{"compound": "MgAl2O4 spinel", "system": "bismuth atom occupying an aluminum lattice site", "method": "r²SCAN with HSE06 band edges", "remark": "such peaks were too low in GaN", "emission peak energy for radiative electron capture in charge state +1 [eV]": 3.39}